Simulation summary

- Cr4C3O in Cmmm: SevenNet-0 (machine-learned potential) (remark: doubtful: it relaxed to a cell whose proportions differ from the given one's by over 8%) bulk elastic modulus 304 GPa
- InAl₄N₂Sb₃ in R3m, No. 160: HLE17 electronic density of states near the Fermi level (within about 0.2 eV) 0.179 states/eV per atom